1. SnO(001) with an amorphous Al₂O₃ overlayer, O atom (bonded to 4 Al at 1.79 to 2.17 Å; 5.7 Å into the amorphous Al2O3 from the interface) in a stack: HSE06 on HSE06+D3(BJ) geometries (remark: one small model of the interface) net charge on O from ground-state IAO population analysis -0.88 e
2. SiO₂/Ge(001), O atom (bonded to 2 Si at 1.62 to 1.63 Å with an angle of 142°; 5.1 Å into the amorphous SiO2 from the interface) in a stack: HSE06 (remark: one small model of the interface) net charge on O from ground-state IAO population analysis -0.92 e
3. SiO₂/Si(111), O atom (bonded to 2 Si at 1.63 to 1.65 Å with an angle of 141°; 4.1 Å from the defect's centre; 0.8 Å into the amorphous SiO2 from the interface) at a Si dangling bond (backed by three Si, a centre of the Pb family) (charge +1; 1.3 Å into the Si from the interface) in a stack: HSE06 (remark: one small model of the interface) net charge on O from ground-state IAO population analysis -0.90 e
4. amorphous In₃GaZn₂O₈ capped with amorphous HfO₂, O atom (bonded to 1 Zn at 1.94 Å and 2 Hf at 2.03 to 2.15 Å; 0.1 Å into the amorphous HfO2 from the interface) in a stack: HSE06 (remark: one small model of the interface) net charge on O from ground-state IAO population analysis -0.95 e
5. amorphous InGaZnO₄ capped with amorphous Al₂O₃, O atom (bonded to 3 Al at 1.78 to 1.84 Å; 2.4 Å from the defect's centre; 5.3 Å into the amorphous Al2O3 from the interface) at an O vacancy (charge 0; 5.1 Å into the amorphous Al2O3 from the interface) in a stack: HSE06 (remark: one small model of the interface) net charge on O from ground-state IAO population analysis -0.88 e
6. GaN(0001)–Al₂O₃ interface structure, O atom (bonded to 3 Al at 1.71 to 1.93 Å; 3.0 Å from the defect's centre; 2.9 Å into the amorphous Al2O3 from the interface at the N face (000-1) of GaN) at interstitial H (charge -1; 5.0 Å into the amorphous Al2O3 from the interface at the N face (000-1) of GaN) in a stack: HSE06 (remark: one small model of the interface; the glass has partly ordered) net charge on O from ground-state IAO population analysis -0.91 e
7. SiO₂ on 4H-SiC(0001) and (000-1), O atom (bonded to 2 Si at 1.58 to 1.75 Å with an angle of 155°; 2.3 Å from the defect's centre; 1.6 Å into the amorphous SiO2 from the interface at the C face (000-1) of 4H-SiC) at interstitial H (charge -1; 1.7 Å into the amorphous SiO2 from the interface at the C face (000-1) of 4H-SiC) in a stack: HSE06 (remark: one small model of the interface; atoms move off their sites) net charge on O from ground-state IAO population analysis -0.93 e
8. HfO₂/SiO₂ bilayer on (001)-oriented Si₀.₇₅Ge₀.₂₅ epitaxially strained to the Si lattice, O atom (bonded to 4 Hf at 2.10 to 2.24 Å; 4.9 Å into the amorphous HfO2 from the SiO2/HfO2 interface nearest the channel's upper face) in a stack: HSE06 (remark: one small model of the interface; the alloy is an ordered stand-in) net charge on O from ground-state IAO population analysis -0.78 e
9. Al2O3 on Ga-terminated GaAs(001), O atom (bonded to 4 Al at 1.88 to 2.19 Å; 3.4 Å into the amorphous Al2O3 from the interface) in a stack: HSE06 (remark: one small model of the interface) net charge on O from ground-state IAO population analysis -0.89 e
10. Si₂N₂O/Si(001), O atom (bonded to 2 Si at 1.59 to 1.62 Å with an angle of 132°; 4.7 Å into the amorphous Si2N2O from the interface) in a stack: HSE06 (remark: one small model of the interface) net charge on O from ground-state IAO population analysis -0.91 e
11. orthorhombic Hf₀.₅Zr₀.₅O₂(100)/amorphous SiO₂ stack, O atom (bonded to 1 Si at 1.62 Å and 1 Zr at 2.06 Å with an angle of 120°; 2.5 Å from the defect's centre; 0.5 Å into the amorphous SiO2 from the interface) at an O vacancy (charge 0; 1.8 Å into the orthorhombic Hf0.5Zr0.5O2 from the interface) in a stack: HSE06 (remark: one small model of the interface; the alloy is an ordered stand-in) net charge on O from ground-state IAO population analysis -0.87 e
12. Al2O3 on cation-terminated In0.5Ga0.5As(001), O atom (bonded to 4 Al at 1.81 to 1.99 Å; 3.9 Å from the defect's centre; 3.2 Å into the amorphous Al2O3 from the interface) at an O vacancy (charge +2; 5.8 Å into the amorphous Al2O3 from the interface) in a stack: HSE06 (remark: one small model of the interface; the alloy is an ordered stand-in; atoms move off their sites) net charge on O from ground-state IAO population analysis -0.89 e
13. SiO₂ on polar Al₀.₂₅Ga₀.₇₅N surfaces, O atom (bonded to 2 Si at 1.65 Å with an angle of 141°; 6.2 Å into the amorphous SiO2 from the interface at the metal face (0001) of Al0.25Ga0.75N) in a stack: HSE06 (remark: one small model of the interface) net charge on O from ground-state IAO population analysis -0.91 e
14. La-doped HfO2/SiO2 on Si(001), O atom (bonded to 2 Si at 1.61 to 1.62 Å with an angle of 130°; 1.3 Å into the amorphous SiO2 from the SiO2/HfO2 interface nearest the channel's upper face) in a stack: HSE06 (remark: one small model of the interface) net charge on O from ground-state IAO population analysis -0.90 e
15. amorphous ZrO2 on amorphous Al2O3, O atom (bonded to 4 Al at 1.79 to 2.06 Å; 4.5 Å from the defect's centre; 4.1 Å into the amorphous Al2O3 from the interface) at an O vacancy (charge 0; 3.1 Å into the amorphous Al2O3 from the interface) in a stack: HSE06 (remark: one small model of the interface; includes a wider rearrangement of the stack) net charge on O from ground-state IAO population analysis -0.86 e
16. ZrO₂/SiO₂/(001) Si heterostructure, O atom (bonded to 1 Si at 1.59 Å and 1 Zr at 2.01 Å with an angle of 160°; 0.1 Å into the amorphous ZrO2 from the SiO2/ZrO2 interface nearest the channel's lower face) in a stack: HSE06 (remark: one small model of the interface) net charge on O from ground-state IAO population analysis -0.88 e
17. amorphous In₃GaZn₂O₈ capped with amorphous Al₂O₃, O atom (bonded to 1 H at 1.00 Å, 1 Al at 2.04 Å and 2 In at 2.16 to 2.48 Å; bonded to the added H; 0.7 Å into the amorphous In3GaZn2O8 from the interface) at an O vacancy with added 2 H (charge +3; spin moment 1 μB; 1.9 Å into the amorphous In3GaZn2O8 from the interface) in a stack: HSE06 (remark: one small model of the interface; includes a wider rearrangement of the stack; the passivant doesn't stay bonded at the defect) net charge on O from ground-state IAO population analysis -0.74 e
18. amorphous Al₂O₃ capped with amorphous HfO₂, O atom (bonded to 3 Hf at 2.05 to 2.14 Å; 5.8 Å into the amorphous HfO2 from the interface) in a stack: HSE06 (remark: one small model of the interface) net charge on O from ground-state IAO population analysis -0.78 e
19. amorphous InGaZnO₄ capped with amorphous SiO₂, O atom (bonded to 1 H at 0.98 Å, 1 Ga at 1.85 Å and 1 In at 2.29 Å; bonded to the added H; 2.0 Å into the amorphous InGaZnO4 from the interface) at an O vacancy with added H (charge +3; 1.2 Å into the amorphous InGaZnO4 from the interface) in a stack: HSE06 (remark: one small model of the interface; includes a wider rearrangement of the stack; atoms move off their sites; the passivant doesn't stay bonded at the defect) net charge on O from ground-state IAO population analysis -0.78 e
20. Si₄O₅N₂/Si(001), O atom (bonded to 2 Si at 1.61 to 1.62 Å with an angle of 161°; 2.6 Å from the defect's centre; 1.2 Å into the amorphous Si4O5N2 from the interface) at interstitial O (charge 0; 0.9 Å into the Si from the interface) in a stack: HSE06 (remark: one small model of the interface) net charge on O from ground-state IAO population analysis -0.92 e
21. nitrided GeO₂/Ge(001), O atom (bonded to 2 Ge at 1.76 to 1.79 Å with an angle of 126°; 0.3 Å into the Ge from the interface) in a stack: HSE06 (remark: one small model of the interface) net charge on O from ground-state IAO population analysis -0.85 e
22. amorphous SiO₂ film on a β-Ga₂O₃(2̄01) substrate, O atom (bonded to 2 Si at 1.61 to 1.63 Å with an angle of 170°; 1.4 Å into the amorphous SiO2 from the interface) in a stack: HSE06 (remark: one small model of the interface) net charge on O from ground-state IAO population analysis -0.90 e
23. amorphous Al2O3 on amorphous SiO2, O atom (bonded to 3 Al at 1.75 to 1.88 Å; 5.2 Å into the amorphous Al2O3 from the interface) in a stack: HSE06 (remark: one small model of the interface) net charge on O from ground-state IAO population analysis -0.88 e
24. interface model of monoclinic HfO₂(001) on a-SiO₂, O atom (bonded to 1 Si at 1.61 Å and 2 Hf at 2.20 to 2.34 Å; 4.7 Å from the defect's centre; 0.2 Å into the monoclinic HfO2 from the interface) at an O vacancy with 2 La in place of 2 Hf beside it (charge -2; 1.0 Å into the monoclinic HfO2 from the interface) in a stack: HSE06 (remark: one small model of the interface; includes a wider rearrangement of the stack) net charge on O from ground-state IAO population analysis -0.89 e
25. In-terminated InAs(001)/Al₂O₃ heterostructure, O atom (bonded to 3 Al at 1.78 to 1.82 Å; 1.4 Å into the amorphous Al2O3 from the interface) in a stack: HSE06 (remark: one small model of the interface) net charge on O from ground-state IAO population analysis -0.91 e
26. a-SiO₂/1L-MoS₂ heterostructure, O atom (bonded to 2 Si at 1.62 to 1.63 Å with an angle of 132°; 7.5 Å into the amorphous SiO2 from the interface) in a stack: HSE06 on HSE06+D3(BJ) geometries (remark: one small model of the interface) net charge on O from ground-state IAO population analysis -0.93 e
27. HfO2 on GaAs(110), O atom (bonded to 4 Hf at 2.17 to 2.25 Å; 4.8 Å into the amorphous HfO2 from the interface) in a stack: HSE06 (remark: one small model of the interface) net charge on O from ground-state IAO population analysis -0.80 e
28. amorphous HfO2 on amorphous InGa3Zn2O8, O atom (bonded to 2 Ga at 1.80 to 1.91 Å and 1 Zn at 1.95 Å; 2.7 Å from the defect's centre; 5.6 Å into the amorphous InGa3Zn2O8 from the interface) at an O vacancy with added N (charge 0; spin moment 1 μB; 6.4 Å into the amorphous InGa3Zn2O8 from the interface) in a stack: HSE06 (remark: one small model of the interface) net charge on O from ground-state IAO population analysis -0.90 e
29. Al₀.₂₅Ga₀.₇₅N(0001)–Al₂O₃ interface structure, O atom (bonded to 3 Al at 1.79 to 2.02 Å; 2.0 Å from the defect's centre; 4.1 Å into the amorphous Al2O3 from the interface at the Ga face (0001) of Al0.25Ga0.75N) at an O vacancy (charge 0; 4.8 Å into the amorphous Al2O3 from the interface at the Ga face (0001) of Al0.25Ga0.75N) in a stack: HSE06 (remark: one small model of the interface; the glass has partly ordered; atoms move off their sites) net charge on O from ground-state IAO population analysis -0.92 e
30. amorphous InGaZnO₄ capped with amorphous HfO₂, O atom (bonded to 1 Ga at 1.86 Å and 2 Zn at 1.87 to 1.90 Å; 1.2 Å into the amorphous InGaZnO4 from the interface) in a stack: HSE06 (remark: one small model of the interface) net charge on O from ground-state IAO population analysis -1.13 e
31. amorphous Al₂O₃ film on a β-Ga₂O₃(2̄01) substrate, O atom (bonded to 4 Ga at 1.88 to 2.08 Å; 6.0 Å into the β-Ga2O3 from the interface) in a stack: HSE06 (remark: one small model of the interface; the glass has partly ordered) net charge on O from ground-state IAO population analysis -0.74 e